First-principles data

When Ca incorporated on the Al sublattice in wurtzite AlN in P63mc, No. 186 (charge +1, spin 1, about Cs symmetry, nucleus: Al with 4 N at 1.87 to 1.90 Å, 4.54 Å from the atom with the most spin, mean of 2 alike) is calculated with PBEsol on HSE06 geometries, the quadrupole coupling eQVzz/h of ²⁷Al is -2.21 MHz and the net spin on the atom (in its Voronoi cell) is 0.005 electrons. When Re incorporated on the Al sublattice in α-Al2O3 in R-3c, No. 167 (charge +1, spin 3/2, about C3 symmetry, nucleus: Al with 6 O at 1.85 to 1.98 Å, 3.53 Å from the atom with the most spin, mean of 3 alike) is calculated with PBEsol on HSE06 geometries (remark: the sign means little, as η is near 1), the quadrupole coupling eQVzz/h of ²⁷Al is -1.36 MHz. When the Al-Al pair (Al_In–Al_In) in bixbyite In2O3 in Ia-3, No. 206 (charge +1, spin 1/2, on the In site with 6 O at a mean 2.18 Å and the In site with 6 O at a mean 2.19 Å, about C1 symmetry, nucleus: Al with 5 O at 1.84 to 1.95 Å, part of the defect, 2.85 Å from the atom with the most spin) is calculated with r²SCAN on HSE06 geometries, the quadrupole coupling eQVzz/h of ²⁷Al is 6.00 MHz and the net spin on the atom (in its Voronoi cell) is -0.002 electrons. When the Al-F pair (Al_Hf–F_O) in HfO4Zr in Pc, No. 7 (polar orthorhombic phase, Hf and Zr in alternate (001) planes, charge +1, spin 1/2, on the O site with 2 Hf and 1 Zr at a mean 2.11 Å, about C1 symmetry, nucleus: Al with 5 O at 1.84 to 1.96 Å, part of the defect, 1.96 Å from the atom with the most spin) is calculated with HSE (remark: a lower, rearranged state exists; the sign means little, as η is near 1), the quadrupole coupling eQVzz/h of ²⁷Al is 3.93 MHz and the field-gradient asymmetry η is 0.99.